First-principles data

Crystal	Symmetry	Case	Functional	Result
hexagonal Ba1 Ca1 O1 S1	P6$_{3}$mc, #186	-	SevenNet-l3i5 (machine-learned potential)	volume 27 Å³ per atom
tetragonal beryllium sulfide	P4$_{2}$/mnm, #136	+1% uniaxial strain parallel to [001]	PBEsol on HSE06 bands with spin–orbit coupling	electron mobility at 300 K (mean over directions) 387.8 cm²/(V s); electron mobility at 300 K (along the stress) 343.0 cm²/(V s); electron mobility at 300 K (across the stress, on average) 410.2 cm²/(V s); hole mobility at 300 K (mean over directions) 108.5 cm²/(V s); hole mobility at 300 K (along the stress) 88.17 cm²/(V s); hole mobility at 300 K (across the stress, on average) 118.7 cm²/(V s)